DFT results

Calculations on zinc-blende CdTe (F-43m) with G₀W₀@r2SCAN (with r2SCAN's spin-orbit coupling added) yield a computed difference between the direct and fundamental band gaps (G0W0+SOC) of 0.00 eV.